First-principles data

Q: What does GGA-PBEsol give for Mg4SnSb [P4/mmm, no. 123] (remark: without LO-TO splitting)?
A: The ω_max(Γ) is 233 cm⁻¹.

Q: What does r2SCAN+SOC give for a neutral Ti antisite on the Ge site in TiIrGe [Pnma, no. 62] (24-atom simulation cell)?
A: The electronic density of states near the Fermi level (within about 0.4 eV) is 0.618 states/eV per atom.

Q: What does GGA-PBEsol give for the (11-20) KLiS surface [P6_3/mmc, no. 194] (8.3 Å thick film)?
A: The γ_surf is 0.5 J/m2.

Task: estimate the r2SCAN+SOC result for Hf2ZrPd4Si4 [Immm, no. 71] (remark: doubtful: it includes the strain energy of another functional's geometry).
Answer: E_f -0.9 eV/atom

Task: estimate the SevenNet-0 (machine-learned potential) result for BaPd2Ga [R-3m, no. 166].
Answer: E_f -0.7 eV/atom

Task: estimate the optB86b-vdW result for a P-for-S substitution in Re2STe3 [P-1, no. 2] (site fraction 1/6).
Answer: calculated HOMO-LUMO gap 0.000 eV

Task: estimate the HSE result for a Cu-for-Sn substitution in Pb2SnSe2Te [P3m1, no. 156] (site fraction 1/4).
Answer: calculated width of the largest electronic gap close to EF 0.430 eV and calculated HOMO-LUMO gap 0.000 eV

Task: estimate the HISS result for the (11-20) YNi4Ga2Al surface [R-3m, no. 166] (6.0 Å thick film).
Answer: electronic density of states near the Fermi level (within about 0.2 eV) 0.409 states/eV per atom

Task: estimate the LDA result for a neutral Sn-site vacancy in K2CdSn [Cmcm, no. 63] (32-atom simulation cell, with respect to the elemental phases) (remark: doubtful).
Answer: ΔEf 1.4 eV

Task: estimate the HSE06+D3(BJ) result for a neutral Se antisite on the Sn site (site 3 of 3) in TaSn3S2Se6 [P3m1, no. 156] (48-atom simulation cell, with respect to the elemental phases) (remark: doubtful: it includes the strain energy of another functional's geometry).
Answer: ΔEf 2.4 eV

Task: estimate the PET-OMat-S (machine-learned potential) result for Y3AuZn2 [P4/mmm, no. 123].
Answer: E_f -0.6 eV/atom

Q: What does TM give for a nanosheet of FeOCl-type ZrNCl (layer number N = 1)?
A: The VBM depth below vacuum is 6.5 eV.

Q: What does mBEEF give for ScSe [P-6m2, no. 187]?
A: The electronic density of states near the Fermi level (within about 0.4 eV) is 1.009 states/eV per atom.

Q: What does SCAN give for a neutral Ge-site vacancy (next to 2 Ge and 2 Si) in SiGe [Imm2, no. 44] (32-site supercell, μ_Ge at the Ge-rich limit) (remark: doubtful: it includes the strain energy of another functional's geometry)?
A: The ΔEf is 3.2 eV.

Task: estimate the r²SCAN result for a neutral Bi-site vacancy in K2NaBi [P6_3/mmc, no. 194] (32-atom simulation cell, with respect to the elemental phases).
Answer: ΔEf 3.3 eV

Task: estimate the HSE result for a neutral O-site vacancy (site 3 of 4) in Gd2Si2O7 [P2_1/c, no. 14] (44-atom simulation cell, with respect to the elemental phases) (remark: doubtful: it includes the strain energy of another functional's geometry).
Answer: ΔEf 6.2 eV

Q: What does TASK give for a neutral Ge-site vacancy in Li2ZnGeO4 [Pmn2_1, no. 31] (32-atom simulation cell)?
A: The net spin magnetization integrated over the cell is 3.994 μ_B and the largest single-site spin moment (m_max) is 0.767 μ_B.

Q: What does r2SCAN+SOC give for a neutral Ca-site vacancy in CaPd2P2 [P2/m, no. 10] (30-atom simulation cell)?
A: The electronic density of states near the Fermi level (within about 0.4 eV) is 0.365 states/eV per atom.

Task: estimate the HSE result for Mg6SSe5 [C2/m, no. 12].
Answer: calculated energy gap 2.8 eV

Task: estimate the optPBE-vdW result for a Sn-for-As substitution in La5In2As [I4/mcm, no. 140] (site fraction 1/4) (remark: doubtful: it includes the strain energy of another functional's geometry).
Answer: ΔE_sub 0.7 eV

Task: estimate the HSE result for an In-for-Zn substitution in stannite-type Cu2ZnSiSe4 (site fraction 1/4).
Answer: calculated HOMO-LUMO gap 0.000 eV

Q: What does r²SCAN give for V3SiC [Cmcm, no. 63]?
A: The electronic density of states near the Fermi level (within about 0.2 eV) is 0.582 states/eV per atom.

Q: What does HSE give for a Cd-for-In substitution (site 1 of 5) in In5Al2NP6 [Cm, no. 8] (x_Cd = 20%)?
A: The calculated width of the largest electronic gap close to EF is 1.386 eV and the calculated HOMO-LUMO gap is 0.000 eV.

Q: What does TPSS give for Ti3TaC2 [R-3m]?
A: The electronic density of states near the Fermi level (within about 0.4 eV) is 0.676 states/eV per atom.